{"compound": "Cd3HgSTe3", "space_group": "P3m1", "system": "-0.5% uniaxial strain along [11-20]", "method": "SOGGA11-X", "calculated lowest direct band-gap energy E_dir [eV]": 2.089, "ΔE vs. the undeformed cell [meV atom⁻¹]": 0.156, "uniaxial stress (+ tensile, − compressive) [GPa]": -0.243}
{"compound": "IrGaS", "space_group": "Pmn2₁", "method": "HSE", "calculated lowest direct band-gap energy E_dir [eV]": 1.558}
{"compound": "Al₂PBi", "space_group": "I-42d", "system": "+3% axial strain in the [001] direction", "method": "HSE", "calculated lowest direct band-gap energy E_dir [eV]": 1.699}
{"compound": "RbIn₂TlSe₄", "space_group": "P-6m2", "system": "under biaxial strain of +1% in the (10-10) plane", "method": "DSH+SOC", "calculated lowest direct band-gap energy E_dir [eV]": 1.835}
{"compound": "RbC₂O₂", "space_group": "C2/m", "method": "HISS+SOC", "calculated lowest direct band-gap energy E_dir [eV]": 4.824}
{"compound": "FrNa2AsSe4", "space_group": "I-42m", "method": "GGA-PBEsol", "calculated lowest direct band-gap energy E_dir [eV]": 1.233}
{"compound": "NaGaSe₂O₈", "space_group": "C2/m", "system": "keeping the AgGaSe₂O₈ lattice", "method": "HSE", "calculated lowest direct band-gap energy E_dir [eV]": 5.102}
{"compound": "ordered In₀.₂₅Ga₀.₅Al₀.₂₅As", "space_group": "I-42m", "method": "DD-RSH-CAM", "calculated lowest direct band-gap energy E_dir [eV]": 1.221}
{"compound": "Ba₂CdB₂O₆", "space_group": "C2/m", "method": "r²SCAN", "calculated lowest direct band-gap energy E_dir [eV]": 3.964}
{"compound": "B4P2AsSb", "space_group": "P-4m2", "system": "-4.5% uniaxial strain along [001]", "method": "r²SCAN", "calculated lowest direct band-gap energy E_dir [eV]": 0.677}
{"compound": "Cd₃Zn₄Se₇", "space_group": "R3m", "system": "under biaxial strain of +1% in the (0001) plane", "method": "r2SCAN+D4", "calculated lowest direct band-gap energy E_dir [eV]": 1.252}
{"compound": "CdAt₂", "space_group": "R-3m", "system": "pressure: 2 GPa", "method": "Hartree-Fock+SOC", "calculated lowest direct band-gap energy E_dir [eV]": 6.787}
{"compound": "ordered CsMgP₀.₅As₀.₅", "space_group": "P4mm", "method": "DD-PBE0", "calculated lowest direct band-gap energy E_dir [eV]": 2.082}
{"compound": "ordered Ba₀.₈Ca₀.₂Te", "space_group": "I4/mmm", "system": "keeping the Sr₄CaTe₅ lattice", "method": "LDA", "calculated lowest direct band-gap energy E_dir [eV]": 1.089}
{"compound": "ordered Sr₂Zn₀.₅Cd₀.₅Bi₂", "space_group": "Cm", "system": "+3.6% (001) biaxial strain, out-of-plane dimension fixed", "method": "PBE0", "remark": "doubtful", "calculated lowest direct band-gap energy E_dir [eV]": 0.779}
{"compound": "CsRbF2", "space_group": "P4/mmm", "method": "HSE", "calculated lowest direct band-gap energy E_dir [eV]": 8.214}
{"compound": "calcium pyroarsenate (Ca₂As₂O₇)", "space_group": "C2/m", "system": "keeping the Ca₂Ta₂O₇ lattice", "method": "GW (G0W0 from HSE06)", "calculated lowest direct band-gap energy E_dir [eV]": 6.431}
{"compound": "CdIn₂SiN₄", "space_group": "I-42m", "system": "pressure: 10 GPa", "method": "HSE", "calculated lowest direct band-gap energy E_dir [eV]": 2.280}
{"compound": "Li₂ThSnSe₄", "space_group": "P2/m", "system": "-3% (001) biaxial strain, out-of-plane dimension fixed", "method": "SCAN", "calculated lowest direct band-gap energy E_dir [eV]": 0.960}
{"compound": "Mg₂Cd₂BeTe₅", "space_group": "R3m", "method": "HISS+SOC", "calculated lowest direct band-gap energy E_dir [eV]": 2.305}
{"compound": "CsInTe₂", "space_group": "I-4m2", "method": "SCAN", "calculated lowest direct band-gap energy E_dir [eV]": 1.005}
{"compound": "zinc-blende ZnS", "space_group": "F-43m", "system": "+6.75% shear deformation between [110] and [001]", "method": "HSE", "calculated lowest direct band-gap energy E_dir [eV]": 3.052, "ΔE vs. the undeformed cell [meV atom⁻¹]": 13.66, "shear stress τ [GPa]": 3.245, "observed": "ZnS (sphalerite, F-43m): band gap 3.8 eV (p-type)"}
{"compound": "ScGaCO", "space_group": "R-3m", "method": "GGA-PBEsol", "calculated lowest direct band-gap energy E_dir [eV]": 1.334}
{"compound": "CsScGeBr₃Cl₃", "space_group": "P1", "method": "LC-ωPBE", "calculated lowest direct band-gap energy E_dir [eV]": 9.184}